Computed values

formula & system & method & remark & lowest defect formation energy over all sites, charge state +2 [eV] & lowest defect formation energy over all sites, charge state 0 [eV] \\
\hline
oxygen vacancy (V_O) in low-density amorphous InGaZnO$_{4}$ (ρ = 4.75 g/cm³) & realization no. 6 of the 168-atom cell, electron chemical potential at the CBM, atomic reference ½O$_{2}$ & hybrid DFT (HSE06) & a learned potential made the glass; not checked against measurements & 2.87 & 2.45 \\